formula; symmetry; method; formation energy from the elements [eV atom⁻¹]
Pb₄SSe₃; Pmm2, orthorhombic; rVV10; -0.6